## Bi8Pd3Sr4 (space group P-4m2, No. 115)
r2SCAN+rVV10 results
ε2^inter(0.5 eV): 78
ε2^inter(0.75 eV): 40
ε2^inter(1 eV): 20
ε2^inter(1.25 eV): 14
ε2^inter(1.5 eV): 10
ε2^inter(2 eV): 6.3

## Ga4NiPdSc2 (space group Amm2, No. 38)
r²SCAN results
ε2^inter(3 eV): 13
ε2^inter(5 eV): 9.2

## Bi5La (space group Cmmm, No. 65)
r2SCAN+rVV10 results
ε2^inter(0.5 eV): 90
ε2^inter(0.75 eV): 90
ε2^inter(1 eV): 66
ε2^inter(1.25 eV): 49
ε2^inter(1.5 eV): 38
ε2^inter(2 eV): 25

## Cd8Ge4Sr3 (space group I4/mmm, No. 139)
r²SCAN results
ε2^inter(3 eV): 16
ε2^inter(5 eV): 5.1

## Sc2RuCu2 (space group I4/mmm)
r²SCAN results
ε2^inter(3 eV): 14
ε2^inter(5 eV): 10

## Ge3PSc8Te4 (space group R-3m, No. 166)
r²SCAN results
ε2^inter(3 eV): 12
ε2^inter(5 eV): 8.4

## La2PPd2Si (space group P-6m2, No. 187)
r²SCAN results
ε2^inter(0.5 eV): 21
ε2^inter(0.75 eV): 29
ε2^inter(1 eV): 31
ε2^inter(1.25 eV): 23
ε2^inter(1.5 eV): 14
ε2^inter(2 eV): 13

## IrPd2Rh (space group R3m, No. 160)
r²SCAN results
ε2^inter(0.5 eV): 162
ε2^inter(0.75 eV): 117
ε2^inter(1 eV): 69
ε2^inter(1.25 eV): 47
ε2^inter(1.5 eV): 37
ε2^inter(2 eV): 29

## LiLu2Ir (space group Fm-3m)
r²SCAN results
ε2^inter(0.5 eV): 28
ε2^inter(0.75 eV): 24
ε2^inter(1 eV): 22
ε2^inter(1.25 eV): 16
ε2^inter(1.5 eV): 13
ε2^inter(2 eV): 8.6

## Ca4PuH10 (space group R-3m)
r²SCAN results
ε2^inter(0.5 eV): 1.9
ε2^inter(0.75 eV): 2.0
ε2^inter(1 eV): 1.7
ε2^inter(1.25 eV): 3.4
ε2^inter(1.5 eV): 3.5
ε2^inter(2 eV): 1.9

## AlCu2Ni (space group Pmmn, No. 59)
r²SCAN results
ε2^inter(0.5 eV): 31
ε2^inter(0.75 eV): 17
ε2^inter(1 eV): 18
ε2^inter(1.25 eV): 25
ε2^inter(1.5 eV): 21
ε2^inter(2 eV): 13

## HfN6Zr5 (space group C2/m, No. 12)
r²SCAN results
ε2^inter(3 eV): 0.68
ε2^inter(5 eV): 3.5